DFT results

- amorphous Ga2O3, O atom (bonded to 3 Ga; 3.30 Å from the defect) at an O vacancy holding one H (charge -1; as H on metal; the missing O was bonded to 3 Ga; nearest metals Ga at 1.3 Å, Ga at 1.8 Å, Ga at 2.5 Å, Ga at 3.0 Å and Ga at 3.1 Å): r²SCAN (remark: such values missed their lab check; a learned potential made the glass; metals trap two of the electrons, and in HSE06 such forms are almost never as stable as charge +1) C_Q(¹⁷O) 5.21 MHz, η_Q 0.71
- amorphous Si3N4 with 4.3 NH2 and 4.3 NH per nm², carrying the product of Mo(PhEt)2 → Mo(PhEt)* + PhEt, reaction Mo(PhEt)* + H2 → MoH(PhEt·H)*, 1.16 nm² cell: rev-vdW-DF2//r²SCAN+rVV10 (remark: not checked against measurements; a higher saddle may lie on the way; a lower path may exist; its edge-sharing tetrahedra may be unusually reactive; one patch of a glass that a learned potential made; other bonds change too; the precursor's own reaction is doubtful; the reference surface relaxed to a lower form; the slab has a lower form) TS energy relative to separated reactants 1.70 eV, largest step barrier relative to a minimum on the path 2.06 eV
- GaN(10-10), with one NH2 on each top Ga and one H on each top N, reaction N-H* + N-GaMe2* → (N)2GaMe* + CH4 (later ligand exchange; following N-H* + GaMe3 → N-GaMe2* + CH4; the grafted Ga is bonded to one N and one NH2 of the surface), 0.99 nm² cell: ωB97M-V//r²SCAN+rVV10 (remark: r2SCAN+rVV10 missed its lab check on barriers; a lower path may exist) activation barrier 1.95 eV
- Si(100)-(2×1):H,OH (one of each per dimer, OH at the same end of every dimer in a row), band of the Si-O stretch of OH bonded to Si (4 modes per cell), 1.2 nm² cell: GGA-PBEsol (remark: not checked against measurements) per-cell infrared absorption intensity for light polarized normal to the surface 250 km/mol